When the (11-20) facet of zinc tin arsenide (space group P3m1) (4.2 Å thick film) is calculated with PBE, the mean nearest-neighbor separation is 2.476 Å, the film thickness (nucleus to nucleus) is 2.739 Å and the smallest interatomic separation is 2.418 Å.
We ran PET-OMat-S+D3(BJ) (machine-learned potential) on Al5In3P2As2Sb4 (space group Cm) and found that its E_form is -0.16 eV per atom.
When a neutral Si_Ge center in GeSi₅ (space group Cmc2₁) (36 atoms per supercell) is calculated with PBE0@PBE, the calculated width of the largest electronic gap close to EF is 1.560 eV and the calculated E_LUMO − E_HOMO is 1.560 eV.
When the (11-20) facet of AlGa₂P₂As (space group P3m1) (7.9 Å thick film) is calculated with HSE06@PBE, the calculated electronic band gap is 1.91 eV.
We ran r2SCAN on a neutral V_N center in rock-salt zirconium mononitride (54 atoms per supercell) and found that its average nearest-neighbor outward relaxation at the defect site is 0.028 Å and its largest host-atom relaxation distance is 0.037 Å.
We ran rev-vdW-DF2 on a two-dimensional crystal of ZnSnS₂ (space group R3m) (2-layer) (remark: doubtful) and found that its IP is 5.65 eV.
We ran PBEsol on the (100) facet of potassium tetrafluorogallate (space group I-4m2) (11.2 Å thick film) and found that its electron affinity χ is 3.64 eV.
We ran PBE on the (101) facet of silver monoxide (space group P4₂/mmc) (8.3 Å thick film) and found that its DOS near EF (about ±0.2 eV) is 0.574 states/eV per atom.